Formula, Space group, Case, Method, Remark, Result
CH3CH2OH* → CH3CH2O* + H* step on Mo(110) with a PhCH3 precoverage of 1.1 nm⁻², -, supercell area of 1.75 nm², optB88-vdW//rev-vdW-DF2, the same calculation in rev-vdW-DF2 missed its lab check on clean surfaces' barriers; any barrier to entering the layer is left out, transition-state energy relative to the gas-phase reactant -0.66 eV
amorphous gallium zinc oxide with an atomic Ga:Zn ratio of 1:5, -, "Zn atom (bonded to 3 O; to 4 O without the defect; 2.33 Å from the defect) at an O vacancy (charge +2; the missing O was bonded to 2 Ga and 1 Zn; nearest metals Zn at 2.3 Å, Ga at 2.9 Å, Ga at 2.9 Å, Zn at 3.0 Å and Zn at 3.2 Å)", HSE06 on r2SCAN geometries, such values missed their lab check; a learned potential made the glass; includes a lasting rearrangement of the glass, ⁶⁷Zn NMR quadrupolar coupling parameter C_Q 49.5 MHz
adlayer of RuCp on Al/Ru-terminated RuAl(110), -, supercell area of 1.01 nm², rev-vdW-DF2, -, eΦ at an adsorbate coverage of 3.9 per nm² 3.85 eV; mean Bader charge per adsorbate at 3.9 per nm² -0.40 e
reaction SiHCl3* → SiCl3* + H* on Si-terminated PtSi(011) (axes b < a < c) precovered with 3.8 PF3 per nm², -, supercell area of 1.58 nm², r2SCAN+rVV10//rev-vdW-DF2, the same calculation in rev-vdW-DF2 missed its lab check on clean surfaces' barriers; the layer has a lower arrangement that the search missed, "activation barrier relative to the adsorbed reactant 0.38 eV; transition-state energy relative to the gas-phase reactant -0.09 eV; ΔΔE_TS (covered − clean, each vs. gas phase) 0.04 eV"
Zn2SnO4, P4122, Ir on Sn's site, DD-RSH-CAM, "spin-orbit coupling matters here, and is left out; less sure for a partly filled d or f shell; the host's gap may be too wide", charge-state transition level (+2/+1) referenced to the VBM 1.42 eV; charge-state transition level (+2/+1) under the CBM 3.36 eV; charge-state transition level (+1/0) referenced to the VBM 2.44 eV; charge-state transition level (+1/0) under the CBM 2.34 eV; charge-state transition level (0/−1) referenced to the VBM 3.79 eV; charge-state transition level (0/−1) under the CBM 0.99 eV
amorphous oxide with a metal composition of In:Ga:Zn = 1:2:1, -, "O atom (bonded to 1 Ga and 2 Zn; 3.04 Å from the defect) at an O vacancy holding one H (charge +1; as H on metal; the missing O was bonded to 1 In and 2 Ga; nearest metals Ga at 1.7 Å, In at 2.7 Å, Ga at 2.9 Å, Ga at 3.0 Å and Zn at 3.1 Å)", LAK on r2SCAN geometries, such values missed their lab check; a learned potential made the glass, nuclear quadrupole coupling constant C_Q of ¹⁷O 4.89 MHz
the gas-phase ligand exchange Pt(MeCp)(CH3)3 + GeH4 → PtH(MeCp)(CH3)2 + GeH3CH3, -, -, PBE0-D3(BJ)//ωB97X-D3(BJ), not checked against measurements, ΔH of reaction at 298 K -42.5 kJ mol⁻¹
a-Si3N4 with 4.3 NH2/nm² and 4.3 NH/nm², -, "etch step (*N)SiF3 + HF(g) → *NH + SiF4(g) (HF breaking the last Si-N back bond, with a neighbouring group of the surface as the proton's relay; once the site has reacted with 2 HF), initial coordination shell of the reacting Si: 3 F at 1.57, 1.58 and 1.59 Å plus 1 N at 1.68 Å, scissile bond 1.68 Å, supercell area 1.16 nm²", HSE06-D3(BJ)//r2SCAN+rVV10, "its edge-sharing tetrahedra may be unusually reactive; one patch of a glass that a learned potential made; one site of one small amorphous model; the reference surface relaxed to a lower form; the surface is metastable, as it has a lower form", "computed band gap Eg of the thin slab after reaction (surface states included, any gas-phase product removed) 4.48 eV; highest occupied energy level of the slab relative to vacuum after the reaction step and removal of any gaseous product -5.31 eV; vacuum-aligned lowest unoccupied level of the product slab, free of gaseous products -0.82 eV"
"one Pb atom on free-standing monolayer 1H-MoTe2 with two Te vacancies, one in each face and as close as they can be", -, -, HSE06+rVV10 on r2SCAN+rVV10 geometries, the same calculation in r2SCAN+rVV10 missed its lab check, "E_ads at the most favorable site, referenced to the isolated atom, positive for binding 3.47 eV; energy at the penetration transition state, referenced to the free atom -2.62 eV; most favorable site energy, adatom on the perfect sheet as reference -2.28 eV; ETS for penetration vs. adatom on the pristine sheet -1.43 eV"
P on Si's site with added H near the interface of nitrided SiO2 on the polar faces of 4H-SiC, -, "3.3 Å into 4H-SiC from interface 1, Si face (0001) of 4H-SiC against nitrided SiO2", HSE06, one site in one model; the passivant doesn't stay bonded at the defect; not checked against measurements, "defect passivation energy (products minus reactants) for a molecular H2 reservoir, with EF midway between the VBM and CBM of 4H-SiC 1.52 eV"
monoclinic InAl7N8, Cm, "Re dopant on an In site, ordered alloy", HSE06, -, free-to-bound emission linewidth at 300 K (hole capture in charge state +1) 0.55 eV
wet-etch step in which H3PO4 in water breaks the Ga-P bond of the GaP cluster model Ga(OH)2(H2O)-PH2, -, "6 added explicit waters, c(etchant) = 1 mol/L, via initial addition of the new group to the metal", ωB97M-V/C-PCM//B3LYP-D4, "this method missed its lab check; in ωB97M-V/SMD it lies below a neighboring minimum, so is no barrier from that side; includes the metal's uptake of water; the metal may hold too few waters", Gibbs free energy of TS3 (Ga-P bond cleavage) relative to the separated reactants at 25 °C -27.4 kJ mol⁻¹